First-principles data

With DFT (PBE), we obtain for a neutral H interstitial in AlInO3 (space group R3c) (40-atom cell) a maximum atomic displacement in the host lattice of 0.154 Å.
Calculations on a neutral H interstitial in GeSiC2 (space group P3m1) (36-atom cell) with DFT (PBEsol) yield a maximum atomic displacement in the host lattice of 0.441 Å.
With r2SCAN meta-GGA, we obtain for the neutral O vacancy (V$_\text{O}$) (site 3 of 4) in LaNb$_{2}$O$_{8}$Y (space group C2, monoclinic) (24-atom cell) a maximum atomic displacement in the host lattice of 0.283 Å.
Calculations on the neutral Te vacancy (V$_\text{Te}$) in alpha-O$_{2}$Te (24-atom cell) with DFT (PBE) yield a maximum atomic displacement in the host lattice of 1.128 Å.